cubic SiC (#216), nitrogen on the carbon sublattice at the Si-core 30° Shockley partial dislocation, Burgers vector 1/6⟨112⟩, line along ⟨110⟩, glide plane (111), core structure: glide set, with its core atoms paired along the line, one defect per 12.3 Å of line by dielectric-dependent r2SCAN hybrid on r2SCAN geometries (remark: the same calculation in r2SCAN missed its lab check in Si) -> binding energy to the dislocation (positive if they attract, charge +1) 0.29 eV
cubic GaP (#216), substitutional Te on the P site at the Ga core of the Lomer edge dislocation, Burgers vector 1/2⟨110⟩, line along ⟨110⟩, glide plane (001), core structure: 5/7 ring, one defect per 15.4 Å of line by HSE06 on r2SCAN geometries (remark: the same calculation in r2SCAN missed its lab check in Si; includes the potential of a charged line, which depends on the cell; the crystal between the cell's cores is strongly sheared) -> binding energy to the dislocation (positive if they attract, charge +1) 1.27 eV
cubic Nb (#229), O_i at the pure screw dislocation, b = (1/2)⟨111⟩,, 1/2⟨111⟩ dislocation, line along ⟨111⟩, one defect every 8.5 Å along the dislocation by RPBE on PBEsol geometries (remark: the same calculation in r2SCAN missed its lab check in other metals) -> binding energy to the dislocation (positive if they attract) 0.12 eV
cubic InP (#216), H_i at the In-terminated core of the Lomer dislocation, Burgers vector 1/2⟨110⟩, line along ⟨110⟩, glide plane (001), core structure: 5/7 ring, one defect per 16.7 Å of line by r2SCAN (remark: this method missed its lab check in Si; includes the potential of a charged line, which depends on the cell; the crystal between the cell's cores is strongly sheared) -> binding energy to the dislocation (positive if they attract, Fermi level 0.37 eV above the valence band) 1.19 eV, binding energy to the dislocation (positive if they attract, Fermi level 0.61 eV above the valence band) 1.19 eV
cubic GaAs (#216), Be substituting for Ga at the As core of the full 60° dislocation, Burgers vector 1/2⟨110⟩, line along ⟨110⟩, glide plane (111), core structure: glide set, with a 5/7 ring and a single period, one defect per 16.0 Å of line by HSE06 on r2SCAN geometries (remark: the same calculation in r2SCAN missed its lab check in Si; includes the potential of a charged line, which depends on the cell) -> binding energy to the dislocation (positive if they attract, Fermi level 0.17 eV above the valence band) 0.92 eV, binding energy to the dislocation (positive if they attract, Fermi level 1.08 eV above the valence band) 0.06 eV
cubic Ta (#229), N_i at the 71° mixed 1/2⟨111⟩ dislocation, 1/2⟨111⟩(110) slip system, dislocation line along ⟨111⟩, one defect every 8.5 Å along the dislocation by RPBE on PBEsol geometries (remark: the same calculation in r2SCAN missed its lab check) -> binding energy to the dislocation (positive if they attract) 0.30 eV
cubic Si (#227), silicon interstitial at the 90° Shockley partial, Burgers vector 1/6⟨112⟩, line along ⟨110⟩, glide plane (111), core structure: glide set, with the single-period reconstruction, one defect per 15.4 Å of line by HSE06 on r2SCAN geometries (remark: the same calculation in r2SCAN missed its lab check; may include the metastable core's own relaxation) -> binding energy to the dislocation (positive if they attract, Fermi level at mid-gap, charge 0 at the core and +2 in the bulk) 1.99 eV, binding energy to the dislocation (positive if they attract, charge 0) 2.29 eV, binding energy to the dislocation (positive if they attract, charge -1) 2.42 eV
cubic AlAs (#216), missing aluminum atom at the arsenic-terminated core of the 90° Shockley partial, Burgers vector 1/6⟨112⟩, line along ⟨110⟩, glide plane (111), core structure: glide set, with the double-period reconstruction, one defect per 16.1 Å of line by HSE06 on r2SCAN geometries (remark: the same calculation in r2SCAN missed its lab check in Si; includes the potential of a charged line, which depends on the cell) -> binding energy to the dislocation (positive if they attract, Fermi level 0.77 eV above the valence band) 1.37 eV, binding energy to the dislocation (positive if they attract, Fermi level 1.45 eV above the valence band) 2.27 eV
cubic ZnTe (#216), Cd substituting for Zn at the Zn core of a 30° Shockley partial, Burgers vector 1/6⟨112⟩, line along ⟨110⟩, glide plane (111), core structure: glide set, unreconstructed, one defect per 17.3 Å of line by dielectric-dependent r2SCAN hybrid on r2SCAN geometries (remark: the same calculation in r2SCAN missed its lab check in Si) -> binding energy to the dislocation (positive if they attract, charge 0) 0.11 eV
cubic Ge (#227), As replacing Ge at the 90° Lomer dislocation, Burgers vector 1/2⟨110⟩, line along ⟨110⟩, glide plane (001), core structure: 5/7 ring, one defect per 16.1 Å of line by HSE06 on r2SCAN geometries (remark: the same calculation in r2SCAN missed its lab check in Si; an electronic state is unsure; the crystal between the cell's cores is strongly sheared) -> binding energy to the dislocation (positive if they attract, charge +1) 0.47 eV
cubic W (#229), W-site S impurity at the mixed dislocation (b = 1/2⟨111⟩, character angle 71°), 1/2⟨111⟩(110) slip system, dislocation line along ⟨111⟩, one defect every 8.2 Å along the dislocation by r2SCAN on PBEsol geometries (remark: this method missed its lab check) -> binding energy to the dislocation (positive if they attract) 2.40 eV
AlN (P63mc), interstitial C at the threading mixed (a+c) dislocation, Burgers vector 1/3⟨11-23⟩, line along [0001], glide plane (1-100), lowest core structure found, one defect per 10.0 Å of line by r2SCAN (remark: this method missed its lab check in Si; may not be converged with the cell's size) -> binding energy to the dislocation (positive if they attract, charge 0) 4.69 eV, binding energy to the dislocation (positive if they attract, charge +2) 5.41 eV, binding energy to the dislocation (positive if they attract, charge +1) 4.66 eV, binding energy to the dislocation (positive if they attract, charge -1) 5.45 eV, binding energy to the dislocation (positive if they attract, charge -2) 6.11 eV
ZnO (P63mc), Na on Zn's site at the perfect basal screw dislocation, Burgers vector 1/3⟨11-20⟩, line along ⟨11-20⟩, core structure: shuffle set, in the middle of a six-membered ring, one defect per 12.9 Å of line by HSE06 on r2SCAN geometries (remark: the same calculation in r2SCAN missed its lab check in Si) -> binding energy to the dislocation (positive if they attract, charge -1) 0.61 eV
CdTe (F-43m), Na on Cd's site at the perfect screw dislocation, Burgers vector 1/2⟨110⟩, line along ⟨110⟩, core structure: shuffle set, in the middle of a six-membered ring, one defect per 18.5 Å of line by r2SCAN (remark: this method missed its lab check in Si) -> binding energy to the dislocation (positive if they attract, charge -1) 0.58 eV
hexagonal Ti (#194), ruthenium on the titanium site at the prism-plane a-type edge dislocation, dislocation with 1/3⟨11-20⟩ Burgers vector on the (1-100) slip plane, line sense along [0001], supercell length 9.2 Å per defect along the line by PBEsol (remark: the same calculation in r2SCAN missed its lab check in other metals) -> binding energy to the dislocation (positive if they attract) 0.98 eV
hexagonal GaN (#186), Y substituting for Ga at a mixed (a+c) threading dislocation, Burgers vector b = 1/3⟨11-23⟩, ξ ∥ [0001], glide plane (1-100), most stable core structure found, defect spacing of 10.4 Å along the dislocation line by HSE06 on r2SCAN geometries (remark: the same calculation in r2SCAN missed its lab check in Si; may not be converged with the cell's size; the clean core glided as it trapped holes) -> binding energy to the dislocation (positive if they attract, Fermi level 1 eV above the valence band) 2.27 eV, binding energy to the dislocation (positive if they attract, Fermi level 2.79 eV above the valence band) 2.27 eV
C (Fd-3m), interstitial C at the Frank partial of interstitial type, Burgers vector 1/3⟨111⟩, line along ⟨110⟩, fault plane (111), core structure: 5/7 ring, with every atom fourfold, one defect per 10.1 Å of line by HSE06 on r2SCAN geometries (remark: the same calculation in r2SCAN missed its lab check in Si) -> binding energy to the dislocation (positive if they attract, charge 0) 7.96 eV, binding energy to the dislocation (positive if they attract, charge +1) 8.09 eV, binding energy to the dislocation (positive if they attract, charge -1) 8.64 eV
cubic Pt (#225), Rh solute substituting for Pt at the 60° dislocation with Burgers vector 1/2⟨110⟩, 1/2⟨110⟩(111) slip system, dislocation line along ⟨110⟩, one defect every 8.3 Å along the dislocation by r2SCAN on PBEsol geometries (remark: this method missed its lab check in other metals; only the best place tried, as it's hardly bound or is repelled) -> binding energy to the dislocation (positive if they attract) 0.01 eV
cubic BP (#216), N substituting for P at the P core of a 30° Shockley partial, Burgers vector 1/6⟨112⟩, line along ⟨110⟩, glide plane (111), core structure: glide set, with its core atoms paired along the line, one defect per 12.8 Å of line by r2SCAN (remark: this method missed its lab check in Si; includes the potential of a charged line, which depends on the cell) -> binding energy to the dislocation (positive if they attract, Fermi level at mid-gap, charge -1 at the core and 0 in the bulk) 1.12 eV
cubic BAs (#216), cadmium on the boron sublattice at the As-core 30° Shockley partial dislocation, Burgers vector 1/6⟨112⟩, line along ⟨110⟩, glide plane (111), core structure: glide set, with its core atoms paired along the line, one defect per 13.5 Å of line by r2SCAN (remark: this method missed its lab check in Si; the clean dislocation would itself be charged; includes the potential of a charged line, which depends on the cell) -> binding energy to the dislocation (positive if they attract, charge -1) 1.62 eV